Calculated properties

| Compound | Space group | Method | Bulk modulus [GPa] |
|---|---|---|---|
| LiNbO3-type ZnTiO3 | R3c | r²SCAN+rVV10 | 202 |
| Be2TeSe | P-4m2, no. 115 | DFT (r2SCAN) | 68 |